Simulation summary

Nb2 S7 Se1 W2 (Pm), -2.4% axial strain in the [100] direction; PBE+D3(BJ); lattice constant a: 5.491 Å; lattice constant b: 3.259 Å; lattice constant c: 12.08 Å; density: 6.583 g/cm³; mean distance to the nearest neighbour: 2.423 Å; shortest distance from Se to its first shell of neighbours: 2.528 Å
titanium dioxide (TiO₂) (P3₁21), +1.6% axial strain in the [11̄00] direction; DFT (PBEsol); lattice constant a: 5.775 Å; lattice constant c: 6.225 Å; density: 2.236 g/cm³; mean distance to the nearest neighbour: 1.809 Å; shortest distance from O to its first shell of neighbours: 1.807 Å; longest distance from O to its first shell of neighbours: 1.811 Å [measured: unstrained TiO2 (rutile, P42/mnm): density 4.26 g/cm³ (white pigment)]
La1 Li1 Mn2 O6 (Pmc2₁); PBE+U; lattice constant a: 7.658 Å; lattice constant b: 5.309 Å; lattice constant c: 5.419 Å
Hf5CN4 (R-3m), -1.6% biaxial strain in the (0001) plane; DFT (PBE); lattice constant a: 3.173 Å; lattice constant c: 39.97 Å; density: 13.73 g/cm³; mean distance to the nearest neighbour: 2.254 Å; shortest distance from Hf to its first shell of neighbours: 2.249 Å; longest distance from Hf to its first shell of neighbours: 2.303 Å